DFT results

C₁₇H₁₀N₅O₈Te₄ in P1̄, No. 2 by r2SCAN+D3(BJ) (remark: doubtful: the cell isn't fully relaxed) → formation energy per atom -0.06 eV per atom
AgFeIr₂ in Fm3̄m, No. 225 by PET-OMat-S (machine-learned potential) → formation energy per atom 0.42 eV per atom
Hf3Zr2Se7Te3 in P3m1 by SCAN+rVV10 → formation energy per atom -1.31 eV per atom
Hf₄InC₂Bi in P6̄m2, No. 187 by r2SCAN+rVV10 (remark: doubtful: it includes the strain energy of another functional's geometry) → formation energy per atom -0.79 eV per atom
SrLa2PbO6 in R-3 by r²SCAN → formation energy per atom -2.79 eV per atom
LiCaBN₂ in I4̄m2, No. 119 by r2SCAN+rVV10 → formation energy per atom -1.15 eV per atom
CrIr in P4/mmm, No. 123 by GGA-PBEsol → formation energy per atom -0.18 eV per atom
HfTa₃Si₂Ge₂ in Pm, No. 6 by PET-MAD-S 1.6 (machine-learned potential) → formation energy per atom -0.41 eV per atom
La2Pt3ZnSb4 in P-4m2 by SOGGA → formation energy per atom -0.80 eV per atom
PbCd2Se2Te in P3m1 by rMS-RPBEl → formation energy per atom -0.37 eV per atom
Ta₃CoBi in P2₁/m, No. 11 by HSE → formation energy per atom 0.21 eV per atom
ordered HgBeS₁.₅Te₀.₅ in Cm, No. 8 by r²SCAN → formation energy per atom -0.49 eV per atom
Mn₂InN in P6₃/mmc, No. 194 by HSE (remark: not the ground state; doubtful: it includes the strain energy of another functional's geometry) → formation energy per atom 0.25 eV per atom
HfV2N in Cmc21 by GGA-PBEsol → formation energy per atom -0.81 eV per atom
Ag₂ZrWO₆ in R3, No. 146 by GGA-PBEsol → formation energy per atom -1.88 eV per atom
Nb₃TiGe₂Sn₂ in P3m1, No. 156 by GGA-PBEsol → formation energy per atom -0.23 eV per atom
BeZnSi₂As₄ in C2, No. 5 by mBEEF (remark: doubtful: it includes the strain energy of another functional's geometry) → formation energy per atom -0.28 eV per atom
V7Pd in I4/mmm by RPA@r2SCAN → formation energy per atom -0.11 eV per atom
ThBi in Imma by GGA-PBEsol → formation energy per atom -0.37 eV per atom
Cr₂Ir₂C in R3̄m, No. 166 by vdW-DF2 → formation energy per atom -0.16 eV per atom
YAgAl in Pnma, No. 62 by DFT-LDA (remark: doubtful: it includes the strain energy of another functional's geometry) → formation energy per atom -0.49 eV per atom
Zr₃O in P6₃22, No. 182 by DFT-LDA (remark: doubtful: it includes the strain energy of another functional's geometry) → formation energy per atom -1.62 eV per atom
Sc₃Co₄Hg in R3̄m, No. 166 by r²SCAN → formation energy per atom -0.08 eV per atom
Sr₄Zn in I4/mmm, No. 139 by GGA-PBEsol → formation energy per atom -0.05 eV per atom
W₂RuNi in P4/mmm, No. 123 by PET-OMat-S (machine-learned potential) → formation energy per atom 0.01 eV per atom
ReW₂MoSe₈ in Imm2, No. 44 by BEEF-vdW (remark: doubtful: it includes the strain energy of another functional's geometry) → formation energy per atom -0.41 eV per atom
CsH₂PO₄ (cesium dihydrogen phosphate) in Fdd2, No. 43 by HSE → formation energy per atom -1.96 eV per atom [observed: CsH2PO4 (P21/m): formation enthalpy = -374 kcal/mol (298 K)]
La₄O₃ in I4/mmm, No. 139 by MACE-MPA-0 (machine-learned potential) → formation energy per atom -2.55 eV per atom
YGeSi in Cmcm, No. 63 by MACE-MPA-0 (machine-learned potential) → formation energy per atom -0.59 eV per atom
La2Rh4PdBi3 in P-4m2 by MACE-MPA-0 (machine-learned potential) → formation energy per atom -0.54 eV per atom
ordered Sc₂Si₀.₅Ge₀.₅Se in P2/m, No. 10 by GGA-PBEsol → formation energy per atom -1.26 eV per atom
Na2SrBe2F8 in R-3m by optPBE-vdW (remark: doubtful: it includes the strain energy of another functional's geometry) → formation energy per atom -3.48 eV per atom